formula & system & theory & remark & result \\
\hline
reaction Ti(CH3CH(CH3)O)2N* → Ti(CH3CH(CH3)O)2* + N* on N/Ti-terminated TiN(100) & - & harmonic transition-state theory on optB88-vdW//rev-vdW-DF2 & the same calculation in rev-vdW-DF2 missed its lab check on barriers & log10 of the forward rate constant in s⁻¹ at 200 °C -16.9; log10 of the forward rate constant in s⁻¹ at 300 °C -11.7; log10 of the forward rate constant in s⁻¹ at 400 °C -8.0; log10 k$_{b}$ (s⁻¹ per site, unit coverages) at 300 °C 10.9 \\
*MoOCl$_{2}$ → *MoCl$_{2}$ + *O over Mo(111) & - & harmonic transition-state theory on r2SCAN+rVV10//rev-vdW-DF2 & the same calculation in rev-vdW-DF2 missed its lab check on barriers & log10 of the forward rate constant in s⁻¹ at 200 °C 5.0; log10 of the forward rate constant in s⁻¹ at 300 °C 6.5; log10 of the forward rate constant in s⁻¹ at 400 °C 7.5; log10 k$_{b}$ (s⁻¹ per site, unit coverages) at 300 °C 6.5 \\
loss of one H atom from adsorbed Hf(NH$_{3}$) to the Hf/N-terminated HfN(100) surface, leaving Hf(NH$_{2}$)* and H* & - & harmonic transition-state theory on optB88-vdW//rev-vdW-DF2 & the same calculation in rev-vdW-DF2 missed its lab check on barriers; the program warned about an electronic state; the barrier may be too low, as DFT didn't follow the whole path & log10 of the forward rate constant in s⁻¹ at 200 °C 10.5; log10 of the forward rate constant in s⁻¹ at 300 °C 10.8; log10 of the forward rate constant in s⁻¹ at 400 °C 11.0; log10 k$_{b}$ (s⁻¹ per site, unit coverages) at 300 °C -2.9 \\
the reaction SiHCl* → SiCl* + H* on Si-terminated NiSi2(111) & - & harmonic transition-state theory on rev-vdW-DF2 & this method missed its lab check on barriers & log10 of the forward rate constant in s⁻¹ at 200 °C 9.6; log10 of the forward rate constant in s⁻¹ at 300 °C 10.2; log10 of the forward rate constant in s⁻¹ at 400 °C 10.6; log10 k$_{b}$ (s⁻¹ per site, unit coverages) at 300 °C 10.0 \\
the reaction CH2NH2* → CH2* + NH2* on Si-terminated TiSi(210) (axes b < c < a) & - & harmonic transition-state theory on rev-vdW-DF2 & this method missed its lab check on barriers & log10 of the forward rate constant in s⁻¹ at 200 °C 4.0; log10 of the forward rate constant in s⁻¹ at 300 °C 5.7; log10 of the forward rate constant in s⁻¹ at 400 °C 6.9; log10 k$_{b}$ (s⁻¹ per site, unit coverages) at 300 °C -0.6 \\
the reaction BH2OC(CH3)(CHC(CH3)(O))* → acac* + BH2* on Ru(10-15) & acac: acetylacetonate & harmonic transition-state theory on rev-vdW-DF2 & this method missed its lab check on barriers & log10 of the forward rate constant in s⁻¹ at 200 °C 6.7; log10 of the forward rate constant in s⁻¹ at 300 °C 8.0; log10 of the forward rate constant in s⁻¹ at 400 °C 8.9; log10 k$_{b}$ (s⁻¹ per site, unit coverages) at 300 °C 4.3; log10 of the reactive sticking coefficient at 300 °C 0.0 \\
H atom transfer from adsorbed HCN to the Si-terminated (112) surface of tetragonal MoSi$_{2}$, leaving CN* & - & harmonic transition-state theory on RPBE//rev-vdW-DF2 & the surface itself rearranges & log10 of the forward rate constant in s⁻¹ at 200 °C 1.7; log10 of the forward rate constant in s⁻¹ at 300 °C 3.8; log10 of the forward rate constant in s⁻¹ at 400 °C 5.3 \\
reaction Sc(CH3CH(CH2)CH3)Br2* → Sc(CH3C(CH2)CH3)Br2* + H* on Al/Sc-terminated Al3Sc(111) & - & harmonic transition-state theory on rev-vdW-DF2 & this method missed its lab check on barriers; the barrier may be too low, as DFT didn't follow the whole path & log10 of the forward rate constant in s⁻¹ at 200 °C 8.2; log10 of the forward rate constant in s⁻¹ at 300 °C 9.1; log10 of the forward rate constant in s⁻¹ at 400 °C 9.7; log10 k$_{b}$ (s⁻¹ per site, unit coverages) at 300 °C 7.0 \\
the reaction Al(CH3)3Br* → Al(CH3)3* + Br* on Al-terminated Al3Ta(110) & - & harmonic transition-state theory on optB88-vdW//rev-vdW-DF2 & the same calculation in rev-vdW-DF2 missed its lab check on barriers; only an estimate, as no saddle converged & log10 of the forward rate constant in s⁻¹ at 200 °C 10.9; log10 of the forward rate constant in s⁻¹ at 300 °C 11.4; log10 of the forward rate constant in s⁻¹ at 400 °C 11.8; log10 k$_{b}$ (s⁻¹ per site, unit coverages) at 300 °C 9.8 \\
reaction Rh(EtCp)(chd)* → Rh(EtCp)* + chd* on Rh(111) & chd: 1,3-cyclohexadiene & harmonic transition-state theory on RPBE//rev-vdW-DF2 & a much lower path may exist; DFT didn't follow the whole path; the reactant is unbound in this method, so this means little & log10 of the forward rate constant in s⁻¹ at 200 °C -15.9; log10 of the forward rate constant in s⁻¹ at 300 °C -10.9; log10 of the forward rate constant in s⁻¹ at 400 °C -7.3 \\
the reaction Al(C2H5)F* → Al(C2H5)* + F* on Al/Ir-terminated IrAl(110) & - & harmonic transition-state theory on r2SCAN+rVV10//rev-vdW-DF2 & the same calculation in rev-vdW-DF2 missed its lab check on barriers & log10 of the forward rate constant in s⁻¹ at 200 °C 2.1; log10 of the forward rate constant in s⁻¹ at 300 °C 4.1; log10 of the forward rate constant in s⁻¹ at 400 °C 5.4; log10 k$_{b}$ (s⁻¹ per site, unit coverages) at 300 °C 11.7 \\
the reaction CH3CCH3* → CH3CCH2* + H* on Co/Si-terminated CoSi(100) & - & harmonic transition-state theory on rev-vdW-DF2 & this method missed its lab check on barriers & log10 of the forward rate constant in s⁻¹ at 200 °C 11.3; log10 of the forward rate constant in s⁻¹ at 300 °C 11.7; log10 of the forward rate constant in s⁻¹ at 400 °C 12.0; log10 k$_{b}$ (s⁻¹ per site, unit coverages) at 300 °C 9.9 \\